Formula, Space group, Case, Method, Remark, Surface energy per unit area [J/m²]
tetragonal Ru2TaTi, P4/mmm, "(110) slab, 4.3 Å slab", PET-MAD-S 1.6 (machine-learned potential), -, 2.39
orthorhombic FeNi, Pmma, "(001) slab, 8.6 Å slab", EAM (force field), doubtful, 1.65
tetragonal Ge2Ni2Y, I4/mmm, "(100) slab, 6.1 Å slab", DFT-PBE, -, 1.50
orthorhombic MnNb, Cmmm, "(010) slab, 8.9 Å slab", PET-OMat-S (machine-learned potential), -, 1.78
orthorhombic ordered Sc0.5Ga0.5N, Pmmn, "(010) slab, 9.0 Å slab", DFT-PBEsol, doubtful: it includes the strain energy of another functional's geometry, 1.11
epsilon-FeSi-type nickel monosilicide, -, "(001) slab, 4.5 Å slab", DFT-PBE, -, 0.93
C54 TiSi2, Fddd, "(010) surface, 6.2 Å film", AM05, doubtful: it includes the strain energy of another functional's geometry, 2.22
orthorhombic N5NbTi2Zr2, Immm, "(010) slab, 4.4 Å slab", PET-OMAD-S (machine-learned potential), -, 1.25